PBE0-D3(BJ)//ωB97X-D3(BJ) predicts that the gas-phase dissociative electron attachment e⁻ + AlMe3(PMe3) → AlMe3⁻ + PMe3 (remark: not checked against measurements) has an Eth (thermochemical, 0 K) of 1.01 eV.
r²SCAN-D4//ωB97X-D3(BJ) predicts that the gas-phase dissociative electron attachment e⁻ + SiF2BrI → SiF2Br⁻ + I (remark: not checked against measurements) has an Eth (thermochemical, 0 K) of 0.62 eV.
B2GP-PLYP-D3(BJ)//ωB97X-D3(BJ) predicts that the gas-phase dissociative electron attachment e⁻ + BH2(NMe2) → BH2⁻ + NMe2 (remark: not checked against measurements; a ground state's spin is unsure) has an Eth (thermochemical, 0 K) of 5.46 eV.
B2GP-PLYP-D3(BJ)//ωB97X-D3(BJ) predicts that ion-pair production in the gas phase (e + GeH2(AsH3) → GeH(AsH3)⁺ + H⁻ + e) (remark: not checked against measurements) has an Eth (thermochemical, 0 K) of 9.03 eV.
ωB97M-V//ωB97X-D3(BJ) predicts that the gas-phase ion-pair formation e⁻ + IrCp(CO)(N2) → IrCp(CO)⁻ + N2⁺ + e⁻ (remark: not checked against measurements) has an Eth (thermochemical, 0 K) of 15.70 eV.
B2GP-PLYP-D3(BJ)//ωB97X-D3(BJ) predicts that the gas-phase dissociative ionization e⁻ + BMe2(iPr) → BMe2 + iPr⁺ + 2 e⁻ (remark: not checked against measurements) has an Eth (thermochemical, 0 K) of 11.32 eV.
B2GP-PLYP-D3(BJ)//ωB97X-D3(BJ) gives the gas-phase ion-pair formation e⁻ + SnH2(NHMe2) → SnH2⁻ + HNMe2⁺ + e⁻ (remark: not checked against measurements) an Eth (thermochemical, 0 K) of 8.15 eV.
ωB97M-V//ωB97X-D3(BJ) gives the gas-phase dissociative electron attachment e⁻ + PhEt → C8H9 (SMILES C[CH]c1ccccc1) + H⁻ (parent molecule: ethylbenzene) (remark: not checked against measurements) an Eth (thermochemical, 0 K) of 2.94 eV.
CCSD(T)//ωB97X-D3(BJ) predicts that the gas-phase reaction e + PHF → PF + H⁺ + 2e (remark: not checked against measurements) has an Eth (thermochemical, 0 K) of 16.66 eV.
CCSD(T)//ωB97X-D3(BJ) gives the gas-phase reaction e + ZrHCl2 → ZrHCl + Cl⁺ + 2e (remark: not checked against measurements) an Eth (thermochemical, 0 K) of 18.29 eV.
CCSD(T)//ωB97X-D3(BJ) predicts that the gas-phase dissociative ionization e⁻ + CaMe2 → CaMe + CH3⁺ + 2 e⁻ (remark: not checked against measurements) has an Eth (thermochemical, 0 K) of 12.00 eV.
B2GP-PLYP-D3(BJ)//ωB97X-D3(BJ) gives the gas-phase dissociative ionization e⁻ + SnCl2(NMe3) → SnCl2⁺ + NMe3 + 2 e⁻ (remark: not checked against measurements) an Eth (thermochemical, 0 K) of 11.21 eV.
B2GP-PLYP-D3(BJ)//ωB97X-D3(BJ) gives the gas-phase dissociative ionization e⁻ + MoCp2(NH2)2 → MoCp(NH2)2 + Cp⁺ + 2 e⁻ (remark: not checked against measurements; a ground state's spin is unsure) an Eth (thermochemical, 0 K) of 10.98 eV.
r²SCAN-D4//ωB97X-D3(BJ) predicts that the gas-phase dissociative ionization e⁻ + C3F3 → CFCCF⁺ + F + 2 e⁻ (parent molecule: trifluoropropargyl radical) (remark: not checked against measurements) has an Eth (thermochemical, 0 K) of 13.58 eV.
r²SCAN-D4//ωB97X-D3(BJ) gives the gas-phase ion-pair formation e⁻ + In(OMe)3 → In(OMe)2⁻ + OCH3⁺ (rearranged) + e⁻ (remark: not checked against measurements) an Eth (thermochemical, 0 K) of 7.52 eV.
ωB97M-V//ωB97X-D3(BJ) predicts that the gas-phase dissociative electron attachment e⁻ + SnFI3 → SnI3 + F⁻ (remark: not checked against measurements) has an Eth (thermochemical, 0 K) of 1.14 eV.
CCSD(T)//ωB97X-D3(BJ) gives the gas-phase dissociative ionization e⁻ + HNEtMe → NHEt⁺ (rearranged) + CH3 + 2 e⁻ (parent molecule: ethylmethylamine) an Eth (thermochemical, 0 K) of 8.77 eV.
r²SCAN-D4//ωB97X-D3(BJ) predicts that the gas-phase dissociative electron attachment e⁻ + Ta(NtBu)F2 → TaF2 + NtBu⁻ (remark: not checked against measurements; a ground state's spin is unsure) has an Eth (thermochemical, 0 K) of 5.59 eV.
PBE0-D3(BJ)//ωB97X-D3(BJ) predicts that ion-pair production in the gas phase (e + AlCl3 → AlCl2⁺ + Cl⁻ + e) (remark: not checked against measurements) has an Eth (thermochemical, 0 K) of 9.23 eV.
B2GP-PLYP-D3(BJ)//ωB97X-D3(BJ) gives ion-pair production in the gas phase (e + CHF2CHF → C2HF3⁺ + H⁻ + e) (parent molecule: 1,2,2-trifluoroethyl radical) (remark: not checked against measurements) an Eth (thermochemical, 0 K) of 11.24 eV.
r²SCAN-D4//ωB97X-D3(BJ) gives dissociative electron capture by gaseous CuCl(C2H4) to give Cu(C2H4) + Cl⁻ (remark: not checked against measurements) an Eth (thermochemical, 0 K) of 1.78 eV.
CCSD(T)//ωB97X-D3(BJ) gives dissociative electron capture by gaseous HO2 to give OH + O⁻ (parent molecule: hydroperoxyl radical) (remark: not checked against measurements) an Eth (thermochemical, 0 K) of 1.31 eV.
PBE0-D3(BJ)//ωB97X-D3(BJ) gives the gas-phase dissociative ionization e⁻ + CFCl → CF⁺ + Cl + 2 e⁻ an Eth (thermochemical, 0 K) of 12.85 eV.
PBE0-D3(BJ)//ωB97X-D3(BJ) predicts that the gas-phase dissociative ionization e⁻ + ZnMe(NC4H8) → ZnMe + NC4H8⁺ (rearranged) + 2 e⁻ (ligand: pyrrolidino) (remark: not checked against measurements) has an Eth (thermochemical, 0 K) of 8.05 eV.